Computed values

| Compound | Space group | Method | Density [g/cc] | Average nearest-neighbor distance [Å] | Unit cell dimension a [Å] | Lattice constant b [Å] | Cell parameter along the c axis [Å] | Average distance d_avg from Ba to the 16 nearest atoms [Å] |
|---|---|---|---|---|---|---|---|---|
| barium lanthanum ruthenium antimonide (BaLa2Ru6Sb6) | Fmmm | r²SCAN | 8.583 | 2.762 | 6.325 | 11.29 | 18.99 | 3.575 |